Simulation summary

NaCl-type PuTe, Lu(Pu), sublattice concentration 1/16
functional: HISS
M_tot per cell: 79.73 μ_B
largest single-site spin moment (m_max): 4.965 μ_B

Ti4W4C5 (space group R3m), Zr substituting for Ti (3-fold site), 1 in 8
functional: r2SCAN+SOC
N(E) within ~0.4 eV of E_F: 0.447 states/eV per atom

Ag4Zr, thin (001)-oriented layer, film thickness ~14 Å, {110}-oriented with respect to the parent cubic axes, Cd in place of the outermost Ag
functional: GGA-PBEsol
work function: 4.0 eV

MgHg3STe3 (space group Cm)
functional: HSEsol
theoretical bandgap: 0.3 eV

monoclinic Ge4C (110) (space group C2/m, #12), 14.4-Å-thick slab
functional: GGA-PBEsol
ionisation energy: 4.4 eV

rhombohedral Zn2PdMg4 (0001) (space group R-3m, #166), 21.6-Å-thick slab
functional: r2SCAN meta-GGA
mean distance to the closest neighbouring atom: 2.708 Å
slab thickness d between the centres of the outermost atoms: 19.79 Å
shortest interatomic distance: 2.665 Å

monoclinic Al4CuPt (100) (space group C2/m, #12), 13.4-Å-thick slab
functional: r2SCAN+D3(BJ)-ATM
N(E) within ~0.2 eV of E_F: 0.369 states/eV per atom

monoclinic Bi2Sb4S4Te5 (space group Cm, #8), two-dimensional crystal, 1-layer slab
functional: HSE06+D3(BJ)
average electron effective mass: 0.14 mₑ

ZnIn2VO6 (space group P1), Se substituting for O (site 3 of 6), 1 in 18
functional: r2SCAN+D3(BJ)-ATM
theoretical energy gap between occupied and unoccupied states: 0.691 eV

monoclinic TaCsSBr4 (space group C2, #5)
functional: r2SCAN meta-GGA
average electron effective mass: 1.42 mₑ

Pb2HgO2Cl2 (space group C2/m), (010) surface, 5.8 Å film
functional: HSE06 hybrid DFT
electron affinity (EA): 3.0 eV

monoclinic Co2Cs4Se3SF2 (space group Cm, #8)
functional: GGA-PBEsol
remark: doubtful
average electron effective mass: 2.15 mₑ

Ca4Pd2N (space group I4/mmm), F substituting for N, 1 in 5
functional: r2SCAN meta-GGA
substitution energy E_sub: -4.3 eV

hexagonal V3S4 (space group P63/m, #176), P(S) (4-fold site), sublattice concentration 1/16
functional: optB88-vdW
N(E) within ~0.4 eV of E_F: 0.610 states/eV per atom

orthorhombic AlLuSi (110) (space group Cmcm, #63), 14.7-Å-thick slab
functional: r2SCAN+SOC
work function: 4.2 eV

cubic InCuPdTi (110) (space group F-43m, #216), 8.9-Å-thick slab
functional: r2SCAN meta-GGA
N(E) within ~0.2 eV of E_F: 0.733 states/eV per atom